{"compound": "Sb₂TeSe", "space_group": "R3̄m", "method": "SevenNet-0 (machine-learned potential)", "remark": "doubtful: it relaxed to a cell whose proportions differ from the given one's by over 8%", "shear modulus (Hill average) [GPa]": 8.87, "Young's modulus (Hill average) [GPa]": 25.11, "elastic constant C11 [GPa]": 62.94, "elastic constant C12 [GPa]": 37.32, "elastic constant C13 [GPa]": 49.03, "elastic constant C33 [GPa]": 51.96}
{"compound": "Ir₃Ag", "space_group": "Cmmm", "method": "DFT (PBE)", "volume [Å³ per atom]": 15}
{"compound": "Si₃GeSn₂", "space_group": "I4̄m2", "method": "DFT (PBEsol)", "volume [Å³ per atom]": 25}
{"compound": "CuPbO₂", "space_group": "P4mm", "method": "DFT (PBE)", "mean Fermi velocity [10⁵ m/s]": 4.998}
{"compound": "BiSeBr", "space_group": "Pnma", "system": "[100] axis strained uniaxially by +0.8%", "method": "PBE+D3(BJ)", "volume [Å³ per atom]": 29}
{"compound": "wurtzite LiBr", "space_group": "P63mc", "experimental value": "LiBr (Fm-3m): Debye temperature 340 K (from measurements near half the Debye temperature)", "method": "PET-OMAD-S+D3(BJ) (machine-learned potential)", "elastic Debye temperature [K]": 147.4}
{"compound": "Pb₂HfTiO₆", "space_group": "P4/mmm", "method": "MACE-MPA-0 (machine-learned potential)", "remark": "without LO-TO splitting", "highest zone-center phonon frequency [cm⁻¹]": 718}
{"compound": "Ti₃VO₈", "space_group": "C2/m", "system": "under biaxial strain of -0.75% in the (100) plane", "method": "DFT (PBEsol)", "longest distance from Ti to its first shell of neighbours [Å]": 1.984, "strain normal to the (100) plane [%]": 0.969}